Simulation summary

crystal  case  theory  remark  shift of the onset of the O K-edge absorption (relative to the same atom without the defect) [eV]  shift of the centroid of the O K-edge absorption (relative to the same atom without the defect) [eV]
InGaZnO4 with an amorphous structure  O atom (neighbours In at 2.13 Å (which has 5 O), Ga at 2.17 Å (5 O), In at 2.21 Å (5 O), In at 2.25 Å (6 O); 2.35 Å from the defect) at an O vacancy (charge +2; the missing O was bonded to 3 In and 1 Zn; nearest metals In at 2.2 Å, In at 2.4 Å, Zn at 2.5 Å, In at 2.5 Å and Zn at 3.1 Å)  r²SCAN with a full core hole  such values missed their lab check; a learned potential made the glass  -0.43  -0.51